Simulation summary

* C₈H₁₀CuN₆S₂ (space group P1̄): HSE06 calculated direct band gap 3.38 eV
* CsRb2HgF6 (space group P21/c): r²SCAN mean net atomic charge of Cs from Bader analysis 0.93 e, mean net atomic charge of Rb from Bader analysis 0.91 e, mean net atomic charge of Hg from Bader analysis 1.59 e, mean net atomic charge of F from Bader analysis -0.72 e
* Zr₂FeAg (space group P4/mmm): r²SCAN ε′(633 nm) 0.50, imaginary dielectric function ε2(633 nm) 17
* HfTi₂Ni₃PdAs₄ (space group Pm): r²SCAN shear modulus 68.5 GPa, Young modulus 178 GPa, ν 0.30, mass per unit volume 8.37 g/cm3, bulk modulus (K) 147 GPa, Ranganathan–Ostoja-Starzewski anisotropy index 0.12
* GaAlO₃ (space group Pna2₁): r2SCAN shifted to the HSE06 gap direct-transition absorption onset at α = 1 × 10⁴ cm⁻¹ 5.52 eV, calculated E_onset − Eg 0.07 eV, direct-transition absorption onset at α = 10 × 10⁴ cm⁻¹ 6.66 eV, α at 589 nm (direct transitions only) 0.00 per μm, ideal solar conversion efficiency of a 0.5 micron thick PV cell without phonon-assisted absorption 0.0 %
* Ta₄CN (space group C2/m): r²SCAN stiffness matrix element C11 495 GPa, stiffness matrix element C12 146 GPa, stiffness matrix element C13 219 GPa, stiffness matrix element C22 474 GPa, stiffness matrix element C23 208 GPa, stiffness matrix element C33 416 GPa
* Mg₅VRh₆ (space group Cmmm): r²SCAN (remark: metallic, and in good metals electrons carry most of the heat) Pugh's ratio B/G 1.97, compressional wave velocity 5.60 km s⁻¹, shear-wave speed cs 3.08 km s⁻¹, average sound velocity 3.44 km s⁻¹, Debye temperature θD 420 K, minimum lattice contribution to the thermal conductivity 1.1 W/(m·K)
* HfZrSnC (space group P-3m1): r²SCAN nearest-neighbour bond length d(Hf–C) 2.29 Å, nearest-neighbour bond length d(Zr–C) 2.31 Å, nearest-neighbour bond length d(Hf–Sn) 3.07 Å